1. SiO2 on Si(110), Si atom (bonded to 4 O at 1.59 to 1.81 Å; 3.1 Å from the defect's centre; 5.0 Å into the amorphous SiO2 from the interface) at a Si dangling bond (backed by three O) (charge +1; 4.0 Å into the amorphous SiO2 from the interface) in a stack: HSE06 ΔSCF (remark: atoms' shifts narrowly missed their lab check; one small model of the interface; atoms move off their sites; the frozen core made Si's shifts 12% too large in test molecules; includes this model's interface dipole) ΔEB(Si 2p) referenced to the mean EB inside the Si without the defect 5.44 eV